Calculated properties

According to rev-vdW-DF2, Ru(Me-amd)(CO)2 adsorbed on Ru(10-15) precovered with 23.6 B per nm² (1.69 nm² cell, Me-amd: N,N'-dimethylacetamidinate) (remark: the search may have missed a lower arrangement of the layer) has a max. C-N bond length (adsorbate) of 1.52 Å, a d_C–C of the adsorbed species of 1.51 Å, a max. Ru-C bond length (adsorbate) of 2.09 Å and a max. C-O bond length (adsorbate) of 1.18 Å.